Calculated properties

[LAK on r²SCAN geometries] a-InGaO (In:Ga = 1:2), O atom (bonded to 1 In and 2 Ga; 3.38 Å from the defect) at an O vacancy (charge +2; the missing O was bonded to 1 In and 2 Ga; nearest metals Ga at 1.8 Å, In at 2.1 Å, Ga at 2.6 Å, Ga at 3.2 Å and In at 3.3 Å) (remark: such values missed their lab check; a learned potential made the glass; includes a lasting rearrangement of the glass): NQCC C_Q for ¹⁷O = 4.98 MHz